DFT results

At the ωB97M-V//ωB97X-D3(BJ) level, the gas-phase dissociation TiMeF⁻ → TiF + CH3⁻ (remark: not checked against measurements) shows a D(0 K) of 3.43 eV.
According to r2SCAN on HSE06 geometries, the H–La complex (H_i–La_Hf) in m-HfO2 (charge -1, spin 1/2, about C1 symmetry, nucleus: O with 4 Hf at 2.12 to 2.22 Å, 2.15 Å from the atom with the most spin) (remark: this charge is never the stable one) has a ¹⁷O quadrupole coupling constant of -0.96 MHz and a Voronoi spin population of the atom of 0.046 electrons.
According to DFT (LDA), polar orthorhombic (Pca21) Hf0.5Zr0.5O2 with Ge on 9.38% of the cation sites (stress-free, one quasi-random Zr15Hf14Ge3O64 cell, single domain, axis 1 the long one and 3 along the polarization as counted from fluorite) (remark: not checked against measurements) has an elastic constant C11 of 343 GPa, an elastic constant C22 of 394 GPa, an elastic constant C33 of 398 GPa, an elastic constant C23 of 144 GPa, an elastic constant C13 of 118 GPa and an elastic constant C12 of 142 GPa.
At the r2SCAN+rVV10 level, a shorted capacitor of polar (Pca21) Hf0.5Zr0.5O2 (001) between Al(110) electrodes (8 cation planes thick, ordered alloy, fcc Al strained to fit the film, abrupt single-domain model, polarization counted from cubic fluorite, at the interface that the polarization points away from) (remark: not checked against measurements; the electrode is strained by up to 6.9%; an electrode reconstructed) shows a 2D density of O(film)···Al(electrode) close contacts of 13.9 per nm², a d_min(O_film–Al_electrode) of 1.76 angstrom, an average length of interfacial contacts between O atoms of the film and Al atoms of the electrode of 1.86 angstrom, a 2D density of Hf(film)···Al(electrode) close contacts of 8.8 per nm², a d_min(Hf_film–Al_electrode) of 2.88 angstrom and an average length of interfacial contacts between Hf atoms of the film and Al atoms of the electrode of 3.14 angstrom.
At the DFT-r2SCAN level, F on O's site next to Ge on Si's site in alpha-quartz SiO2 in P3221 (charge -1) (remark: such values missed their lab check; the frozen core may make Si's shifts 10 to 20% too large) shows a Si 2p binding energy shift relative to defect-free bulk in the initial-state approximation (single atom 1.5 Å from the defect centre) of -0.72 eV, a Si 2p binding energy shift relative to defect-free bulk in the initial-state approximation (single atom 3.5 Å from the defect centre) of -0.69 eV, a Si 2p binding energy shift relative to defect-free bulk in the initial-state approximation (single atom 3.6 Å from the defect centre) of -0.88 eV, a Si 2p binding energy shift relative to defect-free bulk in the initial-state approximation (single atom 3.7 Å from the defect centre) of -1.01 eV, a Si 2p binding energy shift relative to defect-free bulk in the initial-state approximation (single atom 3.9 Å from the defect centre) of -0.65 eV and a Si 2p binding energy shift relative to defect-free bulk in the initial-state approximation (single atom 4.1 Å from the defect centre) of -1.05 eV.
According to HSE06 on r2SCAN+rVV10 geometries, zinc blende AlN with Ca on 12.5% of the cation sites and Zr on 12.5% of the cation sites (stress-free, one quasi-random Al36Ca6Zr6N48 cell) (remark: this method missed its lab check) has a computed Eg (counting any defect levels) of 2.81 eV.
According to ωB97M-V//ωB97X-D3(BJ), the formation of Al(CH2)(CH3)Cl and HCl from Al(CH3)2Cl and a free Cl atom via gas-phase abstraction has a κ_Eckart (highest TS, 100 °C) of 1, a κ_Eckart (highest TS, 200 °C) of 1, a κ_Eckart (highest TS, 300 °C) of 1 and a κ_Eckart (highest TS, 400 °C) of 1.
According to DFT-HSE06, Ti on Y's site in YAl3N4 in Cm (an ordered alloy) has a r_min(Ti–N), charge state q = +1 of 1.86 angstrom, an off-center displacement of Ti (charge state +1) of 0.02 angstrom, a r_min(Ti–N), charge state q = 0 of 1.96 angstrom and an off-center displacement of Ti (charge state 0) of 0.01 angstrom.
According to r2SCAN-D4//ωB97X-D3(BJ), the gas-phase ion-pair formation e⁻ + CuCp(NCMe) → CuCp⁻ + MeCN⁺ + e⁻ (NCMe: acetonitrile) (remark: not checked against measurements; a structure keeps a stray imaginary mode) has an Eth (thermochemical, 0 K) of 12.53 eV.
At the HSE06 + Boltzmann transport with a constant mean free path level, Lu3Cu4Si4 in Immm (relaxed using the r2SCAN functional, a the shortest axis and c the longest) (remark: the same calculation in r2SCAN missed its lab check; so anisotropic that a polycrystal's value can lie far from the mean) shows a single-band carrier concentration at 295 K from the absolute value of the mean RH of 1.02 ×10²² cm⁻³ and a Hall mobility per nm of mean free path at 295 K of 2.14 cm² V⁻¹ s⁻¹.
At the scalar-relativistic PBE0 level, the Xe + Hg system (two neutral atoms in free space) (lowest electronic state found, relative to the separated-atom limit) (remark: not checked against measurements) shows an interaction energy at a separation of 2.6 Å of 1.430 eV, an interaction energy at a separation of 2.8 Å of 0.794 eV, an interaction energy at a separation of 3 Å of 0.432 eV, an interaction energy at a separation of 3.25 Å of 0.193 eV, an interaction energy at a separation of 3.5 Å of 0.078 eV and an interaction energy at a separation of 3.75 Å of 0.026 eV.
At the r2SCAN on r2SCAN+rVV10 geometries level, an F atom (bonded to Mo; F-Mo 1.84 Å; one of 2 alike) of intact adsorbed MoF6 on bare Ir(111) slab (at a coverage of 0.98/nm²) (remark: partly dissociated, with a bond stretched by over 18%) shows a ground-state Bader charge of F of -0.56 e, a Bader atomic charge q(F) in the core-hole final state, hole charge counted of 0.03 e and a ΔN_Bader of the adsorbate (core-hole state minus ground state, overestimates charge transfer) of 0.71.
At the HSE06-D3(BJ)//r2SCAN+rVV10 level, the reaction O-H* + HfCl4 → O-HfCl3* + HCl at a full inhibitor layer of acetylacetone (enol) (bound by Hacac + OH* → C5H7O2* + H2O; 3.1 per nm²), less one molecule per cell, on a-Ta2O5 with an OH site density of 4.7 sites/nm² (1.27 nm² surface unit cell) (remark: not checked against measurements; from a constrained structure, not a true saddle; one patch of a glass that a learned potential made; the slab has a lower form) shows a ΔETS (vs. separated reactants) of -1.87 eV, an Ea from the adsorbed state of 0.85 eV and a ΔE‡ shift of the TS level by the inhibitor (inhibited − uninhibited, best site on each) of -0.31 eV.
At the transition-state theory on r2SCAN+rVV10 level, the reaction N-H* + HfCp(NMe2)3 → N-Hf(C5H5)(NMe2)2* + HNMe2 (HfCp(NMe2)3 = (cyclopentadienyl)tris(dimethylamido)hafnium) at a full inhibitor layer of 2,2,6,6-tetramethyl-3,5-heptanedione (enol) (bound by Hthd + NH2* → C11H19O2* + NH3; 1.7 per nm²) on amorphous Si3N4 with 4.3 NH2 and 4.3 NH per nm² (1.16 nm² cell, gas at 10 Pa) (remark: not checked against measurements; from a constrained structure, not a true saddle; its edge-sharing tetrahedra may be unusually reactive; one patch of a glass that a learned potential made; the slab has a lower form; with estimated vibrations) shows an Arrhenius activation energy of the surface reaction starting from the adsorbed state at 250 °C of 7.17 eV, a lg(A/s⁻¹) for the forward reaction of the adsorbed reactant, T = 250 °C of 11.0, a log10(k/s⁻¹) from the adsorbed state at 250 °C of -58.0 and a decadic logarithm of the reaction probability per incident molecule at 250 °C of -71.1.
At the optB88-vdW//rev-vdW-DF2 level, the dissociation of adsorbed Al(CH3CH(CH2)CH3)(CH3) into adsorbed Al(CH3CH(CH2)CH3) and CH3 on Al-terminated Al3Ti(110) (remark: the same calculation in rev-vdW-DF2 missed its lab check; no saddle, as the path falls straight to the products) shows an energy of the highest point on the proposed path relative to the adsorbed reactant of 0.07 eV.
At the r2SCAN+rVV10 level, atomic N adsorbed on bare Si0.5Ge0.5(100), with buckled dimers (p(2×2)) (surface coverage 0.82 /nm²) (remark: the gap nearly closes, so it's sensitive to the cell and method; one random arrangement of the alloy; a bond of the surface opens) shows an E_def,surf of 1.23 eV, an interaction energy of adsorbate and substrate frozen in their adsorbed geometries of -6.42 eV, a change in nonlocal dispersion energy on adsorption of -0.11 eV, a ΔE_ZPE on adsorption of 0.11 eV and a highest adsorbate harmonic frequency of 1006 1/cm.